Nb3Se3S (space group P63/m), (21-30) surface by r2SCAN+rVV10 → surface energy 1.00 J/m²
SnNb (space group P2_13) by DFT (r2SCAN) → density 8.70 g/cm³, energy above competing phases 57 meV/atom, cohesive energy 4.96 eV/atom, states at Fermi level 0.41 per eV per atom
Sn2Cd2SbP3 (space group C2) by r2SCAN+rVV10 → energy of the cheapest swap of two unlike atoms 0.80 eV
Hf4GaC3 (space group P63/mmc) by DFT (r2SCAN) → calculated band gap 0.00 eV
YSc2Mg2 (space group I4/mmm), (105) surface by DFT-PBEsol → work function 3.66 eV
GeSb4S8 (space group F-43m) by hybrid DFT (HSE06) → calculated band gap 1.44 eV
In31BiO48 (space group R3) by r2SCANh → calculated band gap 1.64 eV
omega-Zr (space group P6/mmm) by DFT (r2SCAN) → magnetic moment 0.00 μB per atom